Compound  Functional  Remark  Result
AlSb0.875As0.125/GaSb0.9375P0.0625 interface, pseudomorphic on GaSb(001)  HSE06 + spin-orbit coupling  -  electron barrier from the first layer into the second -0.479 eV; hole barrier from the first layer into the second -0.500 eV; calculated first layer's gap 1.508 eV; calculated second layer's gap 0.529 eV
LaYO3/Pb0.5Ca0.5ZrO3 interface, pseudomorphic on BaSnO3(001)  a dielectric-dependent hybrid + spin-orbit coupling  this method failed a lab check: barrier for electrons  electron barrier from the first layer into the second -1.600 eV
Bi0.5Y0.5GaO3/KSb0.25Nb0.75O3 interface, pseudomorphic on PbTiO3(001)  a dielectric-dependent hybrid + spin-orbit coupling  this method failed a lab check: barrier for electrons  electron barrier from the first layer into the second -1.973 eV
Al0.875Ga0.125As/GaAs on AlAs(110)  HSE06 + spin-orbit coupling  -  electron barrier from the first layer into the second -0.196 eV; hole barrier from the first layer into the second -0.522 eV; calculated first layer's gap 1.984 eV; calculated second layer's gap 1.266 eV
Al0.75Ga0.25As0.4375P0.5625/Al0.9375In0.0625As interface, pseudomorphic on GaAs(001)  HSE06 + spin-orbit coupling  -  electron barrier from the first layer into the second 0.157 eV; hole barrier from the first layer into the second -0.114 eV; calculated first layer's gap 1.881 eV; calculated second layer's gap 1.923 eV
KTaO3/Ca0.5Ba0.5HfO3 interface, pseudomorphic on Ca0.5Ba0.5HfO3(001)  a dielectric-dependent hybrid + spin-orbit coupling  this method failed a lab check: barrier for electrons  electron barrier from the first layer into the second 2.032 eV
Ge/Ge0.34375Si0.65625 interface, pseudomorphic on Si0.5Ge0.5(001)  HSE06 + spin-orbit coupling  -  electron barrier from the first layer into the second -0.379 eV; hole barrier from the first layer into the second 0.613 eV; calculated first layer's gap 0.681 eV; calculated second layer's gap 0.916 eV
Ga0.8125Al0.1875N/In0.125Al0.75Ga0.125N interface, pseudomorphic on GaN(0001)  HSE06 + spin-orbit coupling  -  electron barrier from the first layer into the second 0.293 eV; calculated first layer's gap 3.572 eV; calculated second layer's gap 4.084 eV
Ga0.625In0.375P/Ga0.375Al0.625P interface, pseudomorphic on GaP(001)  HSE06 + spin-orbit coupling  -  electron barrier from the first layer into the second -0.259 eV; hole barrier from the first layer into the second 0.526 eV; calculated first layer's gap 1.939 eV; calculated second layer's gap 2.206 eV
Al0.9375Ga0.0625As0.3125Sb0.6875/GaSb0.625As0.375 interface, pseudomorphic on GaSb0.625As0.375(001)  HSE06 + spin-orbit coupling  -  electron barrier from the first layer into the second -0.471 eV; hole barrier from the first layer into the second -0.319 eV; calculated first layer's gap 1.407 eV; calculated second layer's gap 0.616 eV
CdTe/Zn0.4375Hg0.5625Te interface, pseudomorphic on CdTe(001)  HSE06 + spin-orbit coupling  -  electron barrier from the first layer into the second -0.502 eV; hole barrier from the first layer into the second -0.362 eV; calculated first layer's gap 1.266 eV; calculated second layer's gap 0.402 eV
Bi0.5La0.5InO3/Pb0.5Ba0.5ZrO3 interface, pseudomorphic on Pb0.5Ba0.5ZrO3(001)  a dielectric-dependent hybrid + spin-orbit coupling  this method failed a lab check: barrier for electrons  electron barrier from the first layer into the second 0.234 eV